When gaseous MoCp2Br2 (name: dibromobis(cyclopentadienyl)molybdenum) is calculated with G0W0@ωB97X-D3(BJ)//ωB97X-D3(BJ) (remark: not checked against measurements), the binding energy of occupied level 19 (counted from the highest, with levels of like energy grouped) is 21.8 eV, the binding energy of occupied level 20 (counted from the highest, with levels of like energy grouped) is 23.4 eV and the binding energy of occupied level 21 (counted from the highest, with levels of like energy grouped) is 27.9 eV.

When a Zn atom (bonded to 4 O; to 5 O without the defect; 2.74 Å from the defect) at interstitial H (charge -1; as a hydroxyl; nearest metals Ga at 2.3 Å, Zn at 2.4 Å, Zn at 2.7 Å, In at 2.8 Å and Ga at 2.8 Å) in amorphous In-Ga-Zn oxide (In:Ga:Zn = 1:3:2) is calculated with r2SCAN (remark: such values missed their lab check; a learned potential made the glass; metals trap two of the electrons, and in HSE06 such forms are almost never as stable as charge +1; includes a lasting rearrangement of the glass), the quadrupole coupling C_Q of ⁶⁷Zn is 19.2 MHz and the field-gradient asymmetry η is 0.85.

When a rearranged form of fluorinated hexagonal La2O3(0001), with F, after adsorbing 3.3 HF per nm² (1.20 nm² cell) is calculated with r2SCAN+rVV10 (remark: a rebuilt layer, which a real surface needn't reach), the shift of the vacuum level from the unmodified surface (against the potential deep in the slab) is -0.17 eV.

When a single Mn atom adsorbed on the W(110) surface at a biaxial tensile strain of 1.5% is calculated with r2SCAN+rVV10 (remark: this method missed its lab check on metal adatoms), the adsorption energy from the free atom (negative if bound) is -3.596 eV.

We ran r2SCAN+rVV10 on the reaction La-O + H2S → La-SH + H-O of one molecule with one La-O bond in La2Si2O7 glass (for cleavage of one typical La–O bond of length 2.51 Å, La center bound to 8 O, departing O bound to 1 Si and 3 La, angles at O of 103°, 106° and 118° to the bond) (remark: a learned potential made the glass; other bonds change too; the molecule splits at another bond first; the attacked bond doesn't fully break; counted from a lower form of the glass) and found that its zero-point correction to the reaction energy (from the free gas and the empty glass) is 0.16 eV.

We ran r2SCAN+rVV10 with HSE06 band edges on Ti_Bi in tellurobismuthite (Bi2Te3) (at the chemical-potential limit giving the lowest formation energy, Δμ(Ti) = -1.61 eV, Δμ(Bi) = 0 eV (elemental references)) (remark: not checked against measurements) and found that its formation energy with Fermi level at valence band top (charge +1) is 0.11 eV, its formation energy with Fermi level at valence band top (charge 0) is 0.63 eV, its formation energy with Fermi level at valence band top (charge -1) is 1.58 eV and its formation energy with Fermi level in mid gap is 0.53 eV.

When the band of the symmetric Si-N stretch of NH bonded to two Si (mixed with the motion of the slab's own bonds; bend of SiH bonded to two Cl and N; one mode per cell) at the reacting site after the step N-H* + SiHCl3 → N-SiHCl2* + HCl on β-Si3N4(0001) with NH2 and NH coverages of 6.0 and 6.0 nm⁻² (1.5 nm² per periodic cell) is calculated with PBEsol (remark: the product may have lower forms), the mean length of the stretching bonds is 1.731 Å.

We ran RPBE//rev-vdW-DF2 on RhCl(CO)2* dissociation to Rh(CO)2* + Cl* at the (100) surface of rhodium (remark: it probably has a faster way to split) and found that its activation barrier from the adsorbed reactant is 0.14 eV and its energy of the transition state relative to the gas-phase reactant is -2.30 eV.

We ran r2SCAN on a Ga atom (bonded to 4 O at 1.82 to 1.88 Å) (the lower in coupling of 2 such) in non-crystalline Ga-Zn oxide of metal composition Ga:Zn = 2:1 (quenched structure 6, no defects) (remark: such values missed their lab check; a learned potential made the glass) and found that its quadrupole coupling C_Q of ⁷¹Ga is -6.8 MHz and its field-gradient asymmetry η is 0.71.

We ran PBEsol on the (11 -1 1) surface of Ni (Fm-3m) (unreconstructed, vicinal to (100)) (remark: not checked against measurements) and found that its surface energy is 2.71 J/m².

We ran LC-ωPBE-D3(BJ)/SMD//B3LYP-D4 on the oxidation of the Si-Si bond in the SiGe cluster model Si(OH)3-Si(SiH3)2GeH3 by aqueous H2O2 (3 addl. explicit H2O, 1 M etchant, alt. path (not lowest found), stepwise oxidation) (remark: this method missed its lab check) and found that its Gibbs energy barrier at 25 °C (largest rise from the reactants or any minimum reached first) is 132.0 kJ/mol.

When the reaction GeH2* → GeH* + H* (decomposition of an adsorbed fragment; the group's H moves to a surface Ge atom that is bonded to its site) bridging neighbouring atoms of two dimers in one row (Ge and Ge) on otherwise bare Ge(001)-(2×1) (in-plane supercell area 2.56 nm²) is calculated with r2SCAN+rVV10 (remark: other bonds change too; the surface rearranged as it relaxed), the zero-point correction to the activation barrier is -0.05 eV and the zero-point correction to the reaction energy is -0.03 eV.

When a complex of a Cl-on-C substitution and a vanadium-on-Si substitution in 4H-SiC (4H polytype, charge +2, spin 1, on the quasi-cubic site of C and the quasi-cubic site of Si, about C3v symmetry, nucleus: C with 4 Si at 1.87 to 1.89 Å, 4.02 Å from the atom with the most spin, mean of 6 alike) is calculated with HSE06, the isotropic ¹³C hyperfine coupling a is 3.10 MHz, the axial ¹³C hyperfine coupling b (A∥ = a + 2b) is 0.52 MHz, the net spin on the atom (in its Voronoi cell) is 0.006 electrons, the net s spin on the atom (in its PAW sphere) is 0.001 electrons and the net p spin on the atom (in its PAW sphere) is 0.003 electrons.

When Ga on As's site next to S on As's site in zinc-blende GaAs (F-43m) (charge 0, spin 1/2, about C1 symmetry, nucleus: As with 4 Ga at 2.45 to 2.51 Å, 3.95 Å from the atom with the most spin) is calculated with DD-PBE0 on HSE06 geometries (remark: sensitive to the k-mesh; the sign means little, as η is near 1), the quadrupole coupling eQVzz/h of ⁷⁵As is -13.2 MHz.

When a Ga_Si-Ni_i pair in diamond cubic Si (charge 0, spin 1/2, about Cs symmetry, nucleus: Ni with 5 Si at 2.31 to 2.36 Å and 1 Ga at 2.37 Å, part of the defect and with the most spin) is calculated with DD-PBE0 on HSE06 geometries, the net spin on the atom (in its Voronoi cell) is 0.251 electrons.

When SiMe3Cl adsorbed on α-cristobalite SiO2(101) with 4.9 NH2 per nm² (not dissociated, surface concentration 0.61E14 cm-2) is calculated with ωB97M-V//r2SCAN+rVV10 (remark: not checked against measurements; the surface is metastable, as it has a lower form), the adsorption energy (negative if bound) is -0.52 eV.

When the aqueous oxidation of the Ge-Ge bond of Ge(OH)2F-GeH3 (a cluster model of germanium) by HO2⁻ (3 further explicit waters, etchant at 1 mol/L, multistep oxidation) is calculated with ωB97M-V/SMD//B3LYP-D4 (remark: this method missed its lab check; probably too high, as this functional overestimates saddles with a long O-O bond), the Gibbs energy of the second transition state relative to the separated reactants (Ge-O forms, Ge-Ge breaks and O-O breaks, 25 °C) is 60.2 kJ/mol.

We ran RPBE on r2SCAN+rVV10 geometries on a short-circuited TiN(111)/Al0.67Sc0.33N(0001)/TiN(111) capacitor with a wurtzite film and Ti-terminated electrodes (8 cation planes thick, ordered alloy with zigzag chains of the rarer cation, rock-salt TiN strained to fit the film, single domain, with 1/3 O added for each outermost cation at its top interface, polarized toward the top interface) (remark: not checked against measurements; the electrode is strained by up to 5.6%) and found that its shift of the top interface's electron barrier from the stoichiometric interface's is -0.21 eV.

When SiHCl3(a) → SiCl3(a) + H(a) on Si-terminated TaSi2(10-12) predosed to a coverage of 15.7 F atoms/nm² (slab cell with a surface area of 1.53 nm²) is calculated with harmonic transition-state theory on RPBE//rev-vdW-DF2 (remark: the surface itself rearranges; the layer rearranges into a lower form than its reference; the layer has a lower arrangement that the search missed; counts from the reactant's rearranged layer; the top may be too high, as its layer is in a higher form than the reactant's; the search may have missed a lower arrangement of the layer; may include a further rebuilding of the surface; may be too fast, as any rise to the separated fragments isn't counted; the reactant is unbound in this method, so this means little), the log10 of the forward rate constant in s⁻¹ (200 °C) is -13.6, the log10 of the forward rate constant in s⁻¹ (300 °C) is -9.0 and the log10 of the forward rate constant in s⁻¹ (400 °C) is -5.8.

We ran r2SCAN on an O atom (neighbours Ga at 1.84 Å (which has 4 O), Zn at 1.91 Å (4 O), Zn at 1.91 Å (4 O); 3.47 Å from the defect) at an O vacancy with one H 4.1 Å away (charge -1; as H on metal; the missing O was bonded to 2 Ga and 1 Zn; the metals nearest to the vacant site are In at 2.0 Å, In at 2.1 Å, In at 2.4 Å, Ga at 2.8 Å and Ga at 3.5 Å) in InGaZnO4 in the amorphous phase (remark: such values missed their lab check; a learned potential made the glass; it may ionize in a larger cell; metals trap two of the electrons, and in HSE06 such forms are almost never as stable as charge +1) and found that its quadrupole coupling C_Q of ¹⁷O is 4.54 MHz and its field-gradient asymmetry η is 0.67.

We ran HSE06 on Ba_Al in monoclinic Al7BN8 (Cm, monoclinic) (ordered alloy, Wyckoff 4b, NN: 4 N, d_avg = 1.90 Å, Δμ_i = 0 vs. pure elements) (remark: a lower state may be missing; not checked against measurements) and found that its formation energy with Fermi level in mid gap is 5.60 eV, its most stable charge with Fermi level in mid gap is -1 e, its formation energy with Fermi level at valence band top (charge +3) is 3.35 eV, its formation energy with Fermi level at valence band top (charge 0) is 6.65 eV and its formation energy with Fermi level at valence band top (charge -1) is 8.12 eV.

We ran r2SCAN+rVV10 on an Al atom (in C2H6Al; bonded to 2 C, and to 2 O of the surface) of the adsorbed product of the step AlMe3 → AlMe2* + Me* on bare rutile TiO2(110) (coverage 0.87 per nm²) (remark: the product may have lower forms) and found that its shortest bond length Al-C is 1.95 Å, its longest bond length Al-C is 1.98 Å, its shortest bond length Al-O (to the surface) is 1.87 Å, its longest bond length Al-O (to the surface) is 1.88 Å and its height above the adsorbate-free surface's top heavy atom is 1.3 Å.

When S trapped at a vacancy of W in WC (P-6m2) (S next to 2 C) is calculated with r2SCAN (remark: not checked against measurements), the binding energy of interstitial S to the vacancy (positive if they attract, without zero-point energy) is 5.48 eV and the binding energy of interstitial S to the vacancy (positive if they attract, with zero-point energy) is 5.51 eV.

When an ordered monolayer of the carboxylic acid C12H24O3 (R-COOH → RCOO* + ½ H2, R = 11-hydroxyundecyl) on bare Al(111) substrate is calculated with BEEF-vdW on rev-vdW-DF2 geometries (remark: this kind of calculation missed its lab check), the packing density with the lowest energy per molecule (out of 3.63, 4.15 and 4.84) is 3.63 molecules/nm².